{"formula": "amorphous SiO2 film surface with an areal OH density of 4.1/nm²", "case": "isopropoxodimethylaluminium adsorbed on a full inhibitor layer of acetic acid (bound by AcOH + OH* → C2H3O2* + H2O; 3.4 per nm²), less one molecule per cell,, slab cell with a surface area of 1.45 nm²", "xc": "transition-state theory on ωB97M-V//r²SCAN+rVV10", "remark": "not checked against measurements; one patch of a glass that a learned potential made; the slab has a lower form; with estimated vibrations", "molecular desorption activation energy from the local Arrhenius slope at 250 °C [eV]": 1.38, "log10 of the molecular desorption rate constant in s⁻¹ at 150 °C": 3.7, "log10 of the molecular desorption rate constant in s⁻¹ at 250 °C": 6.9, "log10 of the molecular desorption rate constant in s⁻¹ at 350 °C": 9.0}
{"formula": "a-Si3N4 with 4.3 NH2/nm² and 4.3 NH/nm²", "case": "RuO4 adsorbed on a full inhibitor layer of methanesulfonic acid (bound by MeSO3H + NH2* → CH3SO3* + NH3; 3.4 per nm²), less one molecule per cell,, slab cell with a surface area of 1.16 nm²", "xc": "transition-state theory on HSE06-D3(BJ)//r²SCAN+rVV10", "remark": "not checked against measurements; one patch of a glass that a learned potential made; the slab has a lower form; with estimated vibrations", "molecular desorption activation energy from the local Arrhenius slope at 250 °C [eV]": 0.55, "log10 of the molecular desorption rate constant in s⁻¹ at 150 °C": 8.8, "log10 of the molecular desorption rate constant in s⁻¹ at 250 °C": 10.1, "log10 of the molecular desorption rate constant in s⁻¹ at 350 °C": 10.9}